First-principles data

With r2SCAN+rVV10, we obtain for a (001)-oriented pyrite-type iron ditelluride surface (6.2 Å film) an ionization energy of 4.92 eV.

Calculations on the (0001) surface of AcAt3 [P63/m] (12.3 Å film) with GGA-PBEsol yield an ionization energy of 5.48 eV.

With rVV10, we obtain for an ultrathin sheet of zirconium tungstate [P-3m1, no. 164] (1 layer) an ionization energy of 9.00 eV.

Calculations on a (100)-oriented SrCl4 surface [P-1, no. 2] (15.3 Å film) with PBEsol+D3(BJ) yield an ionization energy of 7.26 eV.

With GGA-PBEsol, we obtain for the (11-20) surface of OsTlO3 [R-3] (5.4 Å film) an ionization energy of 3.34 eV.

Calculations on a (10-10) thin film of VRbBr3 (about 13 Å thick) with HSE yield an ionization energy of 4.45 eV.

With MVS, we obtain for an ultrathin sheet of SnTiHf2S8 [C2/m, no. 12] (1 layer) an ionization energy of 7.00 eV.

With r2SCAN+D3(BJ), we obtain for an ultrathin sheet of ordered Hf0.5Zr0.5S0.5Se1.5 [Cm, no. 8] (2 layers) (remark: doubtful) an ionization energy of 6.04 eV.

Calculations on an ultrathin sheet of Mn2TiS6 [C2/m, no. 12] (1 layer) with HSE (remark: doubtful: this k-mesh is coarse for a metal) yield an ionization energy of 6.01 eV.

With GGA-PBEsol, we obtain for a (010)-oriented SnPbSTe surface [Cm, no. 8] (4.3 Å film) an ionization energy of 4.72 eV.

With r²SCAN, we obtain for the (010) surface of BaScAuSe3 [P21/m] (10.2 Å film) an ionization energy of 5.06 eV.

With r²SCAN, we obtain for a (001)-oriented Na3BrI2 surface [Immm, no. 71] (13.3 Å film) an ionization energy of 6.02 eV.

Calculations on a (010)-oriented CuLaSrSe3 surface [P2_1/m, no. 11] (10.3 Å film) with HSE yield an ionization energy of 5.51 eV.

With HSE, we obtain for a (010)-oriented Ge2Si5C surface [Cm, no. 8] (5.5 Å film) (remark: doubtful: the cells may differ in a second way, such as a distortion that only some of them made, so their differences needn't come from the stated change) an ionization energy of 5.13 eV.

With BLYP, we obtain for a (10-10)-oriented NiAs-type barium oxide surface (13.0 Å film) an ionization energy of 0.85 eV. When BaO (Fm-3m) is measured, the ionisation energy is 5 eV (photoemission threshold).

With HSEsol, we obtain for a (001)-oriented beta-lithium aluminum hydride surface (10.4 Å film) an ionization energy of 7.23 eV.

Calculations on a (110)-oriented Cr2Mg2O7 surface [C2/m, no. 12] (14.8 Å film) with r2SCAN+rVV10 yield an ionization energy of 5.20 eV.

With HSE, we obtain for a (010)-oriented ordered Hg0.5Zn0.5S surface [Cm, no. 8] (3.9 Å film) an ionization energy of 6.40 eV.

With SCAN+rVV10, we obtain for a (010)-oriented wolframite indium niobate surface (11.6 Å film) an ionization energy of 7.30 eV.

Calculations on a (001)-oriented AlMo4S8 surface [I-4m2, no. 119] (4.8 Å film) with r2SCAN+D3(BJ) yield an ionization energy of 5.04 eV.

With r²SCAN, we obtain for the (11-20) surface of KCuTe [P-6m2] (6.6 Å film) an ionization energy of 4.18 eV.

Calculations on a (100)-oriented Cd3BeTe4 surface [I-42m, no. 121] (6.3 Å film) with HSEsol yield an ionization energy of 5.62 eV.

With r²SCAN, we obtain for a (010)-oriented ordered In0.5Ga0.5P surface [Cm, no. 8] (8.0 Å film) an ionization energy of 5.51 eV.

With rVV10, we obtain for an ultrathin sheet of SnMn2S6 [C2/m, no. 12] (1 layer) an ionization energy of 6.31 eV.